{"formula": "transformation of SiH2(NH2)2 plus H2O2 into SiH(OH)(NH2)2 plus H2O under aqueous conditions", "case": "undissociated solutes at 1 mol L⁻¹ in pure water, no explicit solvent molecules", "xc": "LC-ωPBE-D3(BJ)/SMD//B3LYP-D4", "remark": "checked against only a few measurements", "Gibbs energy of reaction at 25 °C [kJ/mol]": -446.9}
{"formula": "O vacancy in the near-interface region of SiO2 on polar-face 4H-SiC", "case": "5.6 Å into the amorphous SiO2 from interface 2, the C face, (000-1), of 4H-SiC against SiO2, total charge 0, reaction: Si-Si + H2 → Si-H + H-Si", "xc": "HSE06 + transition-state theory with a kT/h prefactor", "remark": "one path at one site in one model; not checked against measurements", "log10 of the zero-point-corrected forward rate per second (at 125 °C)": -19.4, "log10 of the zero-point-corrected forward rate per second (at 400 °C)": -5.9, "log10 of the zero-point-corrected reverse rate per second (at 125 °C)": -23.2, "log10 of the zero-point-corrected reverse rate per second (at 400 °C)": -8.2}
{"formula": "monoclinic zirconium(IV) oxide", "sg": "#14", "case": "lanthanum–niobium defect pair (La(Zr)–Nb(Zr)), charge +1, spin 1/2, about C1 symmetry, nucleus: Zr with 7 O at 2.03 to 2.32 Å, 2.23 Å from the atom with the most spin", "xc": "PBEsol on HSE06 geometries", "remark": "a lower, rearranged state exists; the isotropic part lacks core polarization", "axial ⁹¹Zr hyperfine coupling b (A∥ = a + 2b) [MHz]": -3.56}
{"formula": "tantalum(III) nitride (TaN)", "sg": "#189", "case": "tantalum-site aluminum, lowest-energy inequivalent site", "xc": "PBEsol on r2SCAN geometries", "remark": "not checked against measurements; may not be converged with the cell's size", "solution energy (against bulk Al and bulk Ta) [eV]": 1.36}
{"formula": "free-standing wurtzite (P6_3mc) ZnO(0001) slab with 6 cation layers", "case": "(2×2) surface cell, NH2⁻ on the positive face and H⁺ on the negative face, 4 of each added per 36 Å²", "xc": "r2SCAN+rVV10", "remark": "not checked against measurements", "mean bond length of O bound to 3 cations (at the polarization's negative face) [Å]": 1.97, "mean Bader charge of O bound to 3 cations (at the polarization's negative face) [e]": -1.26, "mean bond length of OH bound to 3 cations (at the polarization's negative face) [Å]": 2.10, "mean Bader charge of OH bound to 3 cations (at the polarization's negative face) [e]": -0.66, "mean Bader charge of H2O bound to no cations (at the polarization's negative face) [e]": -0.04}
{"formula": "six-coordinate site of α-AlF3(01-12)", "case": "reaction AlCl* + F* + SiCl4(g) → AlCl2* + SiFCl3(g) at a top Al atom (originally bonded to 6 F), 1.92 nm² surface cell", "xc": "RPBE//r2SCAN+rVV10", "remark": "not checked against measurements; a state may be metastable", "reaction energy of the ligand's uptake [eV]": 0.70}
{"formula": "the product complex of the gas-phase protolysis InF3 + HBr → InBrF2 + HF", "case": "singlet", "xc": "PW6B95-D3(BJ)//ωB97X-D3(BJ)", "remark": "not checked against measurements", "enthalpy at 298 K relative to the separated reactants [kJ/mol]": -137.0}
{"formula": "clean In0.5Ga0.5As(110) slab", "case": "surface As atom (bonded to 2 Ga and In, and to F of the adsorbate; 0.6 Å below the adsorbate-free surface's top heavy atom) beside reacted XeF2 (split into Xe (with no bond to the surface), F (on Ga) and F (on As)), coverage 0.69 × 10¹⁴ cm⁻²", "xc": "PBEsol ΔSCF on r2SCAN+rVV10 geometries", "remark": "its lab check passed, but had no case like this; the alloy is an ordered stand-in; other products may be lower", "core-level As 3d5/2 binding-energy shift (relative to the substrate's own line) [eV]": 1.26}
{"formula": "third transition state (TS3) on the pathway in which OH⁻ attacks Si(OH)F2-OSiH3 (a cluster representing SiO2) in water and cleaves its Si–O bond", "case": "6 further explicit waters, etchant at 1 mol/L, associative path; at this point: Si-O breaks", "xc": "B3LYP-D4/C-PCM", "Si-O distance (bond to the leaving group) [Å]": 2.629, "magnitude of the imaginary frequency [cm-1]": 106}
{"formula": "cubic yttrium sesquioxide", "sg": "#206", "case": "zirconium–zirconium defect pair (Zr(Y)–Zr(Y)), charge 0, on the Y site with 6 O at 2.25 to 2.33 Å, atom: Zr with 6 O at 2.11 to 2.43 Å, part of the defect", "xc": "r2SCAN ΔSCF", "remark": "such values missed their lab check, which had only other elements", "core-level Zr 3d binding-energy shift (relative to Zr on Y's site at charge +1) [eV]": -1.41, "initial-state part of the Zr 3d shift (relative to Zr on Y's site at charge +1) [eV]": -0.69, "final-state (screening) part of the Zr 3d shift (relative to Zr on Y's site at charge +1) [eV]": -0.72}
{"formula": "cubic boron monophosphide", "case": "interstitial arsenic, defects of charge +1 at 1×10²⁰ cm⁻³, 300 K, single-mode relaxation time approximation, no scattering by free electrons or holes", "xc": "HSE06 (partly with r2SCAN force constants) + T-matrix and Boltzmann transport", "remark": "the same calculation in r2SCAN missed its lab check on dopants that give free carriers; from a small supercell, whose images affect the defect strongly", "phonon frequency (below which 50% of the heat is carried) [THz]": 3.6, "phonon mean free path (below which 50% of the heat is carried) [nm]": 120}
{"formula": "low-density non-crystalline InGaZnO4 (mass density 4.75 g/cm³)", "case": "O atom (neighbours Zn at 1.92 Å (which has 4 O), In at 2.04 Å (4 O), In at 2.11 Å (5 O); 3.0 Å from the defect) at an O vacancy (charge 0; the missing O was bonded to 2 In and 1 Ga; nearest metals Ga at 1.6 Å, In at 1.8 Å, In at 2.4 Å, Ga at 3.4 Å and In at 3.6 Å), broadened by 1 eV, energy scale aligned to the experimental peak of ZnO", "xc": "r2SCAN with a full core hole", "remark": "such values missed their lab check; a learned potential made the glass", "onset of the O K-edge absorption (where the cross-section reaches 0.25 Mb) [eV]": 531.17, "centroid of the O K-edge absorption (over 528 to 548 eV) [eV]": 538.18, "peak energy of the O K-edge absorption (1st of 3 peaks) [eV]": 534.0, "peak energy of the O K-edge absorption (2nd of 3 peaks) [eV]": 538.4, "peak energy of the O K-edge absorption (3rd of 3 peaks) [eV]": 544.6}
{"formula": "gas-phase reaction Ba(OAc)2 → Ba(OAc) + OAc", "xc": "CCSD(T)//PBE0-D3(BJ)", "remark": "not checked against measurements; the program warned about an electronic state", "bond dissociation enthalpy at 298 K [kJ/mol]": 521.1}
{"formula": "Ti(N(CH3)2)2Cl2 adsorbed on Al-terminated Al3Ti(110) precovered with 17.1 Al per nm²", "case": "surface cell area 1.4 nm²", "xc": "rev-vdW-DF2", "remark": "this method missed its lab check on clean surfaces", "adsorption energy (negative if bound) [eV]": -0.82, "change in adsorption energy from the clean surface (positive if weaker) [eV]": 1.36}
{"formula": "quartz (silicon(IV) oxide)", "sg": "#154", "case": "nitrogen–hydrogen defect pair (N(O)–H(i)), total magnetization (μB): 1 for q = +1, 0 for q = 0", "xc": "r2SCAN + one-dimensional multiphonon theory with HSE06 coupling", "remark": "from an extrapolated curve; such values missed their lab check badly, and real capture can be far faster", "direct multiphonon capture cross-section at 300 K (hole capture at charge 0) [cm²]": 4.1e-17}
{"formula": "Zn2SnO4 (P4122) with substitutional Ce_Zn on 3.12% of Zn sites, 7.7×10²⁰ /cm³", "case": "supercell with periodic neutral dopants, first shell 4 O, lattice vectors of the undoped host (r2SCAN), local symmetry 2", "xc": "DFT-r2SCAN", "remark": "not checked against measurements; the relaxation didn't fully converge", "mean nearest-neighbor distance of Ce [Å]": 2.203, "shortest nearest-neighbor distance of Ce [Å]": 2.183, "longest nearest-neighbor distance of Ce [Å]": 2.223, "displacement of Ce from the lattice site [Å]": 0.04, "magnetic moment per dopant [μB]": 0.95, "mean nearest-neighbor distance of the replaced atom in the undoped host [Å]": 1.994}
{"formula": "amorphous InGaZnO_x (In/Ga/Zn molar ratio 3/2/1)", "case": "O atom (bonded to 2 In and 1 Ga; 3.88 Å from the defect) at interstitial H (charge -1; as H on metal; nearest metals Ga at 1.7 Å, Zn at 1.7 Å, Ga at 2.4 Å, In at 2.9 Å and In at 2.9 Å)", "xc": "HSE06 on r2SCAN geometries", "remark": "such values missed their lab check; a learned potential made the glass; usually not the lowest form at this charge; the sign means little, as η is near 1", "quadrupole coupling C_Q of ¹⁷O [MHz]": 3.97}
{"formula": "sapphire (aluminum(III) oxide)", "case": "aluminum-site palladium, charge -2, spin 1/2, about C1 symmetry, nucleus: O with 3 Al at 1.77 to 1.86 Å and 1 Pd at 2.10 Å, 2.1 Å from the atom with the most spin", "xc": "r2SCAN on HSE06 geometries", "remark": "in a test radical the isotropic part was over 25% off the all-electron value", "isotropic ¹⁷O hyperfine coupling a [MHz]": -18.2, "axial ¹⁷O hyperfine coupling b (A∥ = a + 2b) [MHz]": -6.39}
{"formula": "lone Al adatom on biaxially stretched graphene (1.5% tensile strain)", "xc": "transition-state theory on PBEsol with r2SCAN+rVV10's prefactor", "remark": "the same calculation in r2SCAN+rVV10 missed its lab check on barriers; only a scale, as the barrier is under 3 kT", "rate per path of hopping in the easiest direction (400 °C) [s⁻¹]": 1.9e+11}
{"formula": "amorphous gallium zinc oxide with an atomic Ga:Zn ratio of 1:2", "case": "O atom (neighbours Ga at 1.88 Å (which has 3 O), Zn at 1.95 Å (4 O), Zn at 2.01 Å (4 O), Zn at 2.17 Å (4 O); 3.53 Å from the defect) at an O vacancy holding one H (charge 0; as H on metal; the missing O was bonded to 2 Ga and 1 Zn; nearest metals Zn at 1.6 Å, Ga at 1.9 Å, Ga at 2.1 Å, Zn at 3.1 Å and Zn at 3.5 Å)", "xc": "HSE06 on r2SCAN geometries", "remark": "a learned potential made the glass; this form is never the stable one in HSE06", "net s spin on the atom (in its PAW sphere) [electrons]": 0.007, "net p spin on the atom (in its PAW sphere) [electrons]": 0.074}
{"formula": "O vacancy near the interface of monoclinic-phase ZrO2(001) on an amorphous SiO2 layer", "case": "0.5 Å into the monoclinic ZrO2 from interface 2, at a site bonded to 1 Si + 2 Zr, Fermi level at the VBM of monoclinic ZrO2, against O2 molecules", "xc": "DFT-r2SCAN", "remark": "one site in one model; not checked against measurements", "formation energy (charge +1) [eV]": 3.19, "formation energy (charge 0) [eV]": 5.95}
{"formula": "Si–N bond cleavage in the silicon nitride cluster model Si(NHSiH3)2(NH2)-NH2 by HF with HCl in aqueous solution", "case": "extra explicit H2O: 3, etchant: 1 mol/L, preassociated, mechanism: associative", "xc": "ωB97M-V/C-PCM//B3LYP-D4", "remark": "this method missed its lab check; the change with temperature is unreliable; ωB97M-V's Si-N barriers are far below those from measured etch rates", "log10 of the Eyring rate per bond in s⁻¹ (80 °C, 1 mol/L of preassociated etchant)": 4.7}
{"formula": "(0001) surface of InN, hydrogen-terminated away from the reaction site", "case": "reaction GaCH3(g) + NH2* → NH(GaH(CH3))* (insertion in a surface bond) at a surface In atom, three-quarters of the surface atoms H-terminated, an adjacent In among them, A = 1.30 nm² per cell", "xc": "RPBE//r2SCAN+rVV10", "remark": "not checked against measurements; its electronic state is in doubt; the path was followed in a higher electronic state; the surface has already gained unpaired spins; the surface rearranged as it relaxed", "activation barrier (from the adsorbed state) [eV]": 1.51}
{"formula": "amorphous In-Ga-Zn oxide (In:Ga:Zn = 10:1:1)", "case": "O atom (bonded to 1 In, 1 Ga and 1 Zn; to 2 In, 1 Ga and 1 Zn without the defect; 2.86 Å from the defect) at interstitial H (charge -1; as a hydroxyl; nearest metals Ga at 2.7 Å, Zn at 2.7 Å, In at 2.8 Å, In at 3.0 Å and In at 3.2 Å)", "xc": "LAK on r2SCAN geometries", "remark": "such values missed their lab check; a learned potential made the glass; it may ionize in a larger cell; metals trap two of the electrons, and in HSE06 such forms are almost never as stable as charge +1; includes a lasting rearrangement of the glass", "quadrupole coupling C_Q of ¹⁷O [MHz]": 4.33}
{"formula": "HfO2 + 6.25 at.% Y + 6.25 at.% Ta (cation basis), orthorhombic Pbca, antipolar", "case": "lattice-matched to the polar phase's (001) plane under -2% biaxial strain, own minimum-energy orientation, cation disorder from a single Hf28Y2Ta2O64 SQS", "xc": "DFT-PBEsol", "remark": "not checked against measurements", "energy relative to the polar Pca21 film [meV per formula unit]": -45.0}
{"formula": "unmodified RuAl (110) surface", "case": "ordered monolayer of the carboxylic acid C12H24O2 (R-COOH → RCOO* + ½ H2, R = undecyl), 3.19 molecules/nm², 2 per cell", "xc": "optB88-vdW on rev-vdW-DF2 geometries", "remark": "this kind of calculation missed its lab check; r2SCAN+rVV10's magnetism here may be an artefact; such changes were mostly too negative; noisy by about 0.05 eV", "change in work function on coating [eV]": -1.13}
{"formula": "protolytic elimination of HI from MoI4 + HCl to form MoClI3 in the gas phase", "xc": "transition-state theory with Eckart tunneling on ωB97M-V//ωB97X-D3(BJ)", "remark": "this method missed its lab check on rates; part of the path wasn't followed, so the barrier may be higher", "log10 of the rate constant in cm³ molecule⁻¹ s⁻¹ (100 °C, high-pressure limit)": -19.9, "log10 of the rate constant in cm³ molecule⁻¹ s⁻¹ (200 °C, high-pressure limit)": -18.4, "log10 of the rate constant in cm³ molecule⁻¹ s⁻¹ (300 °C, high-pressure limit)": -17.3, "log10 of the rate constant in cm³ molecule⁻¹ s⁻¹ (400 °C, high-pressure limit)": -16.6}
{"formula": "ordered In0.25Al0.75As", "sg": "#215", "case": "arsenic-site iodine, ordered structure, atoms exchanged with the bulk elements", "xc": "rev-vdW-DF2 with HSE06 band edges", "remark": "not converged with the cell's size; not checked against measurements", "formation energy with Fermi level in mid gap [eV]": 1.83, "most stable charge with Fermi level in mid gap [e]": 2}
{"formula": "anatase-phase TiO2 in which 1 La and 1 P replace Ti atoms in a cell of 16 formula units", "case": "most stable of the configurations tested, unstressed, P1 space group", "xc": "r2SCAN+rVV10", "remark": "not checked against measurements", "largest displacement of O from its ideal site [Å]": 0.75}
{"formula": "diffusion of the pair of substitutional P and a vacancy on Al sites in bulk Al3Sc", "xc": "DFT-r2SCAN", "remark": "this method missed its lab check", "migration barrier [eV]": 1.29}
{"formula": "H-decorated N vacancy close to the interface of Si3N4 on Si(001)", "case": "3.7 angstroms inside the Si3N4 (amorphous) from interface 1", "xc": "HISS", "remark": "one site in one model; one charge is only metastable; the passivant doesn't stay bonded at the defect; its depth differs with its charge; the same calculation in HSE06 missed its lab check", "transition level above valence band of Si (+1/0) [eV]": -0.34}
{"formula": "Si dangling bond back-bonded to one Ge, one O and one Si near the interface of HfO2/SiO2 on Si0.5Ge0.5(001) pseudomorphically strained to Si", "case": "0.4 Å into the Si0.5Ge0.5 from interface 4, the lower (001) face of Si0.5Ge0.5 against SiO2, total charge -1, reaction: Si-H + H in a bond of the channel → bare Si + H2", "xc": "r2SCAN + harmonic transition-state theory", "remark": "one path at one site in one model; the bonds that change differ from those named; only H's modes are counted; no tunnelling; the same calculation in HSE06 missed its lab check", "kinetic isotope effect on the forward rate, hydrogen over deuterium (at 125 °C)": 3.0, "kinetic isotope effect on the forward rate, hydrogen over deuterium (at 400 °C)": 2.0, "kinetic isotope effect on the reverse rate, hydrogen over deuterium (at 125 °C)": 3.0, "kinetic isotope effect on the reverse rate, hydrogen over deuterium (at 400 °C)": 2.4}